{"formula": "amorphous InGaZnO4 (cooled at 3 K/ps)", "case": "O atom (bonded to 1 In, 1 Ga and 2 Zn; 3.25 Å from the defect) at an O vacancy (charge +2; the missing O was bonded to 2 In, 1 Ga and 1 Zn; nearest metals In at 2.3 Å, Zn at 2.4 Å, In at 2.4 Å, Ga at 2.7 Å and Zn at 3.2 Å)", "xc": "LAK on r2SCAN geometries", "remark": "such values missed their lab check; a learned potential made the glass", "C_Q (e²qQ/h) of ¹⁷O [MHz]": 1.18}